Computed values

defect complex of an oxygen vacancy and an added nitrogen atom near the a-Al2O3/a-InGaZn4O7 heterointerface, distance from interface 2 into the amorphous InGaZn4O7: 0.2 Å by HSE06 (remark: one site in one model) → net spin moment of the cell at charge 0 1 Bohr magnetons, shortest bond distance from the N atom, to a neighbouring Al, charge state 0 1.899 angstrom, IAO partial charge on N (charge state 0) -0.87 e, Hirshfeld spin moment of the N atom carrying the most spin, charge state 0 0.77 Bohr magnetons